Task: estimate the r2SCAN result for In diffusion in bulk Cu (remark: this method missed its lab check).
Answer: diffusion barrier of the In_CuV_Cu pair 0.83 eV